rev-vdW-DF2 predicts that the reaction Ru(EtCp)(dmpd)* → Ru(CH3C(CH)CHC(CH2)CH3)(EtCp)* + H* on Ru(10-15) precovered with 5.9 CO per nm² (1.69 nm² cell, dmpd: 2,4-dimethylpentadienyl) (remark: this method missed its lab check on clean surfaces' barriers; the barrier may be too high, as the path starts above the reactants' lowest state) has an ETS − EIS, with the adsorbed reactant as initial state of 0.43 eV and a coverage-induced shift of the transition-state energy from its clean-surface value, both relative to the gas phase of 0.41 eV.
RPBE//rev-vdW-DF2 predicts that the reaction Ru(dmbd)(CO)3* → Ru(CH3C(CH2)C(CH2)CH2)(CO)3* + H* on Al-terminated RuAl(100) precovered with 14.9 Al per nm² (1.61 nm² cell, dmbd: 2,3-dimethylbutadiene) (remark: the surface itself rearranges; an adsorbed state may be short-lived; the barrier may be far too high, as the path may not begin at the reactant's lowest pose; the layer is metastable; DFT didn't follow the whole path; the reactant is unbound in this method, so this means little) has an ETS − EIS, with the adsorbed reactant as initial state of 1.41 eV.
RPBE//rev-vdW-DF2 predicts that the reaction MoO2(CH3C(O)CHC(CH2)O)(acac)* → MoO2(acac)* + CH3C(O)CHC(CH2)O* on Mo(111) (acac: acetylacetonate) has an ETS − EIS, with the adsorbed reactant as initial state of 0.38 eV.
RPBE//rev-vdW-DF2 gives the reaction Sc(MeCp)3* → Sc(cyclo[C(CH2)CHCHCHCH])(MeCp)2* + H* on Al/Sc-terminated Al3Sc(111) precovered with 6.9 CH3 per nm² (2.03 nm² cell) (remark: the surface itself rearranges; the layer rearranges into a higher form than its reference, and a lower one may exist; the reactant is unbound in this method, so this means little) an ETS − EIS, with the adsorbed reactant as initial state of 2.51 eV.